Computed values

ZrO2 with the monoclinic P21/c structure and dual cation substitution by Ca (6.25%) and W (6.25%) (fully relaxed Zr28Ca2W2O64 supercell, one special quasi-random structure) was studied in DFT-LDA (remark: not checked against measurements), where its ⟨ε∞⟩ equals 5.39.

yttrium–silicon co-doped tetragonal HfO2 (P42/nmc), on 12.5% and 6.25% of cation sites respectively, with 3.12% of O sites vacant as compensation (fully relaxed Hf26Y4Si2O62 supercell, one special quasi-random structure) was studied in r2SCAN+rVV10 (remark: not checked against measurements; the tetragonal cell is distorted, and is tetragonal only on average; the cell is held, and may deform if free), where its ⟨ε∞⟩ equals 4.51.

Sc-doped t-ZrO2 (P42/nmc) with 6.25% cation substitution, 1.56% charge-compensating and 3.12% uncompensated O vacancies per O site (fully relaxed Zr30Sc2O61 supercell, one special quasi-random structure) was studied in DFT-LDA (remark: not checked against measurements), where its ⟨ε∞⟩ equals 6.16.

polar orthorhombic HfO2 (space group Pca2_1) with 12.5% of the cations replaced by Lu and 12.5% by Ta (fully relaxed Hf24Lu4Ta4O64 supercell, one special quasi-random structure) was studied in DFT (PBEsol) (remark: not checked against measurements), where its ⟨ε∞⟩ equals 5.22.

Within HSE06 hybrid DFT, polar orthorhombic (Pca21) HfO2 with Ti on 18.8% of the cation sites (stress-free, one quasi-random Hf26Ti6O64 cell) (remark: not checked against measurements) is found to have a ⟨ε∞⟩ of 4.61.

Within HSE06 hybrid DFT, P42/nmc-phase HfO2 whose cation sites are 18.8% Nd and whose O sites are 4.69% vacant, the vacancies compensating the dopant (fully relaxed Hf26Nd6O61 supercell, one special quasi-random structure) (remark: not checked against measurements; the tetragonal cell is distorted, and is tetragonal only on average; nearer to cubic than to tetragonal) is found to have a ⟨ε∞⟩ of 4.33.

monoclinic (P21/c) ZrO2 with Gd on 12.5% of the cation sites, Ge on 6.25% of the cation sites and compensating vacancies on 3.12% of the O sites (stress-free, one quasi-random Zr26Gd4Ge2O62 cell) was studied in DFT (PBEsol) (remark: not checked against measurements), where its ⟨ε∞⟩ equals 5.07.

Within HSE06 hybrid DFT, ZrO2 with the monoclinic P21/c structure, Mn acceptors on 6.25% of the cation sublattice, O-site vacancies (3.12%) providing charge compensation (fully relaxed Zr30Mn2O62 supercell, one special quasi-random structure) (remark: not checked against measurements) is found to have a ⟨ε∞⟩ of 4.44.